{"formula": "Sc3IrPd2", "sg": "P4/mmm", "xc": "r2SCAN meta-GGA", "worst-axis ρ_0λ [×10⁻¹⁶ Ω m²]": 12.7}
{"formula": "Ca4IrGa12", "sg": "Im-3m", "xc": "r2SCAN meta-GGA", "imaginary dielectric function ε_2 (interband only) at 0.5 eV": 93, "imaginary dielectric function ε_2 (interband only) at 0.75 eV": 70, "imaginary dielectric function ε_2 (interband only) at 1 eV": 66, "imaginary dielectric function ε_2 (interband only) at 1.25 eV": 45, "imaginary dielectric function ε_2 (interband only) at 1.5 eV": 28, "imaginary dielectric function ε_2 (interband only) at 2 eV": 18}
{"formula": "AgCuSe3", "sg": "C2/c", "xc": "HSE06 hybrid DFT", "calculated bandgap energy [eV]": 0.00}
{"formula": "yttrium oxysulfate", "sg": "C2/c", "xc": "HSE06 hybrid DFT", "calculated bandgap energy [eV]": 6.97}